DFT results

Zn2O (Cmc21) / r²SCAN / formation energy: -1.06 eV/atom
Cr2 S4 V3 (#8) / r²SCAN / largest atomic moment: 3.17 μB / magnetisation: 0.00 T / size of the spin polarisation at Fermi level: 0.00 %
Te2S3 (P1) / r2SCAN+rVV10 / volume: 29.8 Å³/atom
Nb2 O3 (#83) / r²SCAN / volume: 12.1 Å³/atom
Co4 Mn3 Pt1 (#187), spin polarization neglected / r²SCAN / shear modulus: 135 GPa / Young's modulus: 350 GPa
GaHf3N5 (Pm) / r²SCAN / formation energy: -1.51 eV/atom
As2 In1 Ru1 (#65) / r2SCAN+rVV10 / volume: 19.5 Å³/atom
Al2 Ni1 O5 (#15) / r2SCAN+U / largest atomic moment: 1.67 μB / magnetisation: 0.00 T / lead of parallel spins over the best other order: -18 meV per magnetic atom
Cs3 Ni1 O2 (#136) / HSE / theoretical least direct gap: 2.47 eV
(111)-oriented Co1 Ni3 Si8 surface (#221), spin polarization neglected / r²SCAN / surface energy: 1.30 J/m2
TaWNi6 (Pmm2) / r²SCAN / theoretical band gap: 0.00 eV
CoNi2Be3 (P63/mmc) / r²SCAN / formation energy: -0.19 eV/atom
FeGa2 (Fddd) / r²SCAN / volume: 13.6 Å³/atom
N5 Sc2 Ta1 Zr1 (#8) / r²SCAN / density: 6.29 g/cm³ / energy above competing phases: 66 meV/atom / cohesive energy: 6.83 eV/atom
N1 Nb4 P3 (#12) / r2SCAN+rVV10 / volume: 14.8 Å³/atom
(110)-oriented Mn4 Pd1 Pt3 surface (#139) / r²SCAN / surface energy: 1.99 J/m2
(101)-oriented Mg1 O4 Si1 V1 surface (#74) / r2SCAN+U (remark: may be polar) / surface energy: 1.87 J/m2
Sr1 Te4 Y2 (#12) / AFQMC on cohesion (with the RPA's size correction) / cohesive energy by AFQMC: 4.62 eV per atom / share of the cohesive energy that comes from correlation: 30 %
β-MnB4O7, double counting: following, bands: pbesol, kelvin: 600 / PBEsol+DMFT at 600 K / magnetic ions' share of the states at the poorer edge of the gap by DMFT, taken as 0 if there is no gap or a wide band sets it: 67 %
HfNb2MoS2 (P4mm) / MS2 / net magnetic moment: 0.00 μB/atom
C30 Sb3 Te6 Ti1 (#143) / r²SCAN (remark: the magnetic order is undecided) / net magnetic moment: 0.03 μB/atom
Al1 Cu3 La1 O12 Tc3 (#11) / r2SCAN+U (remark: the magnetic order is undecided) / net magnetic moment: 0.15 μB/atom
B4 Be3 Br1 Mn3 O13 (#219) / a learned potential, on a structure that the potential relaxed and DFT didn't / volume by a learned potential, on a structure that it relaxed and DFT didn't: 9.02 Å³ per atom / formation energy by a learned potential, on a structure that it relaxed and DFT didn't: -2.497 eV per atom / energy above rivals by a learned potential, on a structure that it relaxed and DFT didn't: 68 meV per atom
Hf1 Si6 (#31) / r²SCAN / formation energy: -0.01 eV/atom
B4 Fe4 Th1 Y1 (#123), double counting: fixed, bands: pbesol, kelvin: 600 / PBEsol+DMFT at 600 K with a fixed double counting, paramagnetic / paramagnet's gap by DMFT: 0.0 eV / mass enhancement by DMFT: 1.75 / electronic heat capacity coefficient γ by DMFT, per formula unit: 61.1 mJ/(mol K²) / paramagnet's largest lasting local moment along one axis by DMFT: 0.66 μB / largest instantaneous local moment along one axis by DMFT: 1.86 μB
Cu2 La1 Pd1 (#51) / a learned potential, quasi-harmonic to first order, on a structure that the potential relaxed and DFT didn't / thermal expansion along c at 300 K by a learned potential: 17.6 10⁻⁶/K
Be2 Co1 (#191) / r²SCAN / density: 5.01 g/cm³ / energy above competing phases: 22 meV/atom / cohesive energy: 4.31 eV/atom / states at Fermi level: 0.30 per eV per atom
(112)-oriented As1 Li1 Se4 Zn1 surface (#82) / r²SCAN / surface energy: 0.29 J/m2
(001)-oriented Ni1 O3 Tl1 surface (#62) / r²SCAN / work function: 6.08 eV
MnIrSi (Pnma), (102) surface / r²SCAN / surface energy: 2.07 J/m2
Ag1 Cr1 Ge2 (#123) / r²SCAN (remark: the magnetic order is undecided) / largest atomic moment: 2.34 μB / magnetisation: 0.10 T / size of the spin polarisation at Fermi level: 17 % / lead of parallel spins over the best other order: -22 meV per magnetic atom
Cu4 Ni5 V6 (#136) / r²SCAN / formation energy: -0.02 eV/atom